First-principles data

Q: What does r2SCAN give for Mn12Ge5 (R32, rhombohedral)?
A: The energy width of the hyperbolic regime is 0.00 eV, the chroma C* is 4, the lightness in CIE L*a*b* colour space is 76, the CIELAB a* is 1, the CIELAB b* is 4 and the smallest eigenvalue of the plasma frequency tensor is 1.58 eV.